Simulation summary

| crystal | symmetry | system | method | result |
|---|---|---|---|---|
| monoclinic AgCu3 | C2/m, no. 12 | - | DFT-PBEsol | density of states within about 0.4 eV of the Fermi level 0.291 states/eV per atom |
| Sc2HfN3 | P-3m1 | P substituting for N (next to 3 Hf and 3 Sc), 1 in 12 | DFT-PBEsol | density of states within about 0.4 eV of the Fermi level 0.183 states/eV per atom |
| AlP3 | - | thin (10-11)-oriented layer, roughly 10 Å in thickness, outermost Al sites occupied by Ga | HISS | calculated smallest direct gap 1.568 eV |
| monoclinic Ag7Cu2 | C2/m, no. 12 | neutral Ag vacancy (V_Ag) (site 3 of 4), 36 atoms/cell | r2SCAN+SOC | density of states within about 0.4 eV of the Fermi level 0.279 states/eV per atom |
| dittmarite-type KH2CoPO5 | - | - | DFT-r2SCAN | lattice constant a 5.579 Å; lattice constant b 8.213 Å; lattice constant c 4.778 Å |
| La5PAs4 | Immm | (010) surface, 12.2 Å film | DFT-PBEsol | surface energy 0.66 J/m2 |
| L12 NbRu3 | Pm-3m, no. 221 | Al substituting for Nb (Al_Nb), Al doping level: 25% | MS-B86bl | density of states within about 0.4 eV of the Fermi level 1.125 states/eV per atom |
| rhombohedral CrSb3S8 | R-3m, no. 166 | neutral antisite Cr on the Sb sublattice (Cr_Sb), 24-atom host supercell, chemical potentials taken from the elemental phases | rVV10 | formation energy -1.17 eV |